[vdW-DF3-opt1] Sr2Sb2Te, (101) slab, ~12 Å thick, indexed on the ordered crystal's axes: calculated E_gap = 0.00 eV
[r2SCAN] MnFe3Co intermetallic (Imm2, No. 44) (remark: doubtful: the result may owe much to the strain of another method's geometry): net magnetic moment μ = 2.51 μB per atom
[MVS] PtSeTe (P21/m), neutral Pt vacancy, 24-atom cell: near-Fermi-level density of states (DOS, window half-width ≈ 0.4 eV) = 0.271 states/eV per atom
[r2SCAN] HfBi3 intermetallic (Cmcm, No. 63): near-Fermi-level density of states (DOS, window half-width ≈ 0.4 eV) = 0.517 states/eV per atom, G_Hill = 25.77 GPa, aggregate Young's modulus Y (VRH) = 67.92 GPa, Poisson's ratio (Hill) = 0.318, longitudinal sound speed in the polycrystalline material = 2.846 km s⁻¹, aggregate shear-wave velocity VS = 1.471 km s⁻¹
[r2SCAN+D3(BJ)] SiS (Cmc21): lattice parameter along the a axis = 3.311 angstrom, b lattice parameter = 13.57 angstrom, unit cell dimension c = 3.930 angstrom, theoretical density = 2.262 g/cm3, average nearest-neighbour interatomic distance = 2.151 angstrom, mean interlayer spacing ⟨d⟩ = 6.786 angstrom [lab value: SiS (phase not stated): density 1.85 g/cm³]
[vdW-DF-cx] Zr6MnIn2 (P-62m) (remark: doubtful: it includes the strain energy of another functional's geometry): formation energy from the elements = -0.23 eV atom⁻¹
[PBEsol] ordered Cd0.25Zn0.75Se0.25Te0.75 (Cm, No. 8): volume per atom = 28.0 A^3/atom
[r2SCAN] Sc6Sn2N (scandium tin nitride) (Fm-3m, No. 225): near-Fermi-level density of states (DOS, window half-width ≈ 0.2 eV) = 1.048 states/eV per atom
[r2SCAN] 2H-YCuO2 (P63/mmc), Ce substituting for Y, 1 in 8: total spin moment ms of the cell = 1 μB, max. atomic spin moment ms = 0.823 μB
[PBEsol] Sc2C (P-3m1), Si substituting for C, 1 in 9: near-Fermi-level density of states (DOS, window half-width ≈ 0.4 eV) = 0.852 states/eV per atom
[r2SCAN+D3(BJ)-ATM+SOC] In3PAs2 (P21, No. 4), Ge on the In site (Ge_In) (site 2 of 3), substituted fraction x = 1/12 (remark: doubtful: it includes the strain energy of another functional's geometry): energy of substitution = 1.47 eV
[r2SCAN+D4] Ga4SiO8(001) surface (C2/m, No. 12), 15.1 Å thick: IP = 6.96 eV
[HSE06] TiZn (P4/mmm), (101) surface, 9.0 Å film: near-Fermi-level density of states (DOS, window half-width ≈ 0.2 eV) = 0.823 states/eV per atom
[HSE06] Mg7CuO8 (magnesium copper oxide) (P4/mmm, No. 123): near-Fermi-level density of states (DOS, window half-width ≈ 0.4 eV) = 0.083 states/eV per atom
[HSE06] SrGaN (P4/nmm), (100) surface, 5.7 Å film (remark: doubtful: this k-mesh is coarse for a metal): CBM depth below vacuum = 3.17 eV
[HISS] ordered Sc0.2In0.6Ga0.2N(11-20) surface (R3m, No. 160), 6.9 Å thick: calculated minimum vertical band gap = 2.380 eV
[PBEsol+DMFT] VCoAs (vanadium cobalt arsenide) (Pnma, No. 62), (001) face, 10.3 Å thick: largest screened d-shell local moment in the paramagnetic phase = 1.342 μB, largest equal-time local magnetic moment of any d shell = 2.308 μB, m*/m_band = 1.974
[rSCAN] FeSi (Pm-3m), In substituting for Fe, 1 in 16: near-Fermi-level density of states (DOS, window half-width ≈ 0.4 eV) = 0.641 states/eV per atom
[HSE06] Mo5Ti5Ge3Si3 (Cm, No. 8), neutral Ti-on-Mo antisite (Ti_Mo) (4-fold site), 32-atom host supercell: near-Fermi-level density of states (DOS, window half-width ≈ 0.4 eV) = 0.351 states/eV per atom
[HSE06] SrCuAs (strontium copper arsenide) (P-6m2, No. 187), (11-20) face, 4.2 Å thick (remark: doubtful: this k-mesh is coarse for a metal): IP = 3.36 eV
[r2SCAN+SOC] La4InTe3 (lanthanum indium telluride) (I4/mmm, No. 139), (100) face, 9.6 Å thick: workfunction = 3.05 eV
[optB88-vdW] Ti3Nb3GeSi2, (10-10) film, about 12 Å thick (on the ordered crystal's own axes), with Pb for the outermost Si: near-Fermi-level density of states (DOS, window half-width ≈ 0.2 eV) = 0.819 states/eV per atom
[r2SCAN] CdHg7S4Se4 (Pm), neutral Hg vacancy (site 3 of 7), 32-atom cell, from the pure elements: formation energy = 2.33 eV
[PBEsol] Ti2Al3 (I4/mmm), (100) surface, 4.2 Å film: near-Fermi-level density of states (DOS, window half-width ≈ 0.2 eV) = 1.072 states/eV per atom
[rev-vdW-DF2] Ba3ScNb2O9 (barium scandium niobium oxide) (P-3m1, No. 164): near-Fermi-level density of states (DOS, window half-width ≈ 0.4 eV) = 0.203 states/eV per atom
[r2SCAN] MoSi2-type Al2Os(001) surface, 8.3 Å thick: average nearest-neighbour interatomic distance = 2.594 angstrom, slab thickness between the outermost nuclei = 6.762 angstrom, shortest nearest-neighbor distance = 2.590 angstrom
[HSE06] Cu2SiSe3(100) surface (Cmc21, No. 36), 5.7 Å thick: calculated minimum vertical band gap = 2.558 eV
[MACE-MPA-0 (machine-learned potential)] TiNiAl2 intermetallic (Cmcm, No. 63): bulk modulus = 112 GPa
[HSE06+D3(BJ)] InSb5Te9 (P3m1, No. 156), neutral Te vacancy (V_Te) (site 5 of 9), vs. pure elements, 45 atoms/cell (remark: doubtful: it includes the strain energy of another functional's geometry): formation energy = 2.06 eV
[r2SCAN] Cu2GeS3 (copper germanium sulphide) (Cmc21, No. 36): lattice parameter along the a axis = 11.09 angstrom, b lattice parameter = 6.437 angstrom, unit cell dimension c = 6.150 angstrom
[r2SCAN] Sr3RhN3 (strontium rhodium nitride) (P63/m, No. 176), neutral Rh vacancy (V_Rh), 28-atom host supercell: near-Fermi-level density of states (DOS, window half-width ≈ 0.4 eV) = 0.710 states/eV per atom
[r2SCAN] TlAt (thallium(I) astatide) (Fm-3m, No. 225), (001) face, 10.5 Å thick: surface formation energy = 0.10 J/m2